Simulation summary

## SiO₂-on-silicon system with (111) substrate orientation, Si atom (bonded to 4 O at 1.58 to 1.65 Å; 3.1 Å from the defect's centre; 4.7 Å into the amorphous SiO2 from the interface) at interstitial H (charge +1; 5.1 Å into the amorphous SiO2 from the interface) in a stack
hybrid DFT (HSE06) results
remark: one small model of the interface
ground-state intrinsic atomic orbital (IAO) charge on the silicon atom: 1.85 e